When Al_W–V_S complex in free-standing monolayer 2H-WS2 is calculated with HSE06 (remark: such sites, shapes and spins missed their lab check), the distance from the Al atom to its nearest neighbour, S (charge -1) is 2.29 Å, the Bader charge of the Al atom (charge -1) is 2.36 e, the net spin moment (charge -2) is 1 μB, the distance from the Al atom to its nearest neighbour, S (charge -2) is 2.29 Å and the Bader charge of the Al atom (charge -2) is 2.36 e.